Compound	Symmetry	System	experimental value	Functional	Calculated band gap [eV]
rock-salt KCl	Fm-3m	4 GPa	KCl (Fm-3m) at ambient pressure: band gap = 8.4 eV (direct)	PW91	5.69